Computed values

Task: estimate the r2SCAN+rVV10 result for a 5-atom In nanocluster on the Si(100)-(2×1) surface whose dimer atoms are each terminated by one H (lowest-energy flat-lying configuration) (remark: the flat form isn't level).
Answer: minimum In–In distance within the cluster 3.08 Å, distance to the nearest surface H atom 2.17 Å, total Bader charge of the cluster 1.05 e, Σm_Hirshfeld over the cluster atoms (spin only) 0.7 μ_B and adhesion energy relative to the free cluster frozen in its supported geometry (positive = bound) 1.59 eV